Calculated properties

With PBEsol, we obtain for Co2P (space group Fm-3m) (remark: doubtful) a ΔEf of -0.63 eV/atom. In experiments on Co2P (Pnma), the formation enthalpy is -44.8 kcal/mol (298 K).
With WC, we obtain for Ta3Ag (space group Pm-3m) a ΔEf of 0.27 eV/atom.